Mg2VNi9 [P4/mmm] by r2SCAN => formation energy per atom -0.12 eV/atom
rhombohedral Sc8As3Se4S [R-3m, #166] by r2SCAN => small-sphere absorption in water over the 400–700 nm range 14 μm²/μm³, small-sphere absorption in water over the 700–1350 nm range 20 μm²/μm³